First-principles data

Formula; Space group; Functional; Cell volume per atom [Å^3/atom]
Mn4Fe11Ga5; P4/mmm, #123; r²SCAN; 12